Within DFT (PBEsol), NiAg (P4/mmm) (-2.4% axial strain in the [001] direction) is found to have a mean strain normal to the load axis of 1.053 %.